Calculated properties

ωB97X-V gives the post-reaction complex of the ligand exchange ReCl5 + SiH(CH3)3 → ReHCl4 + SiCl(CH3)3 in the gas phase (triplet state) a Hirshfeld charge of the first reactant fragment of -0.21 e and a total spin population on the atoms of the first reactant of 2.01.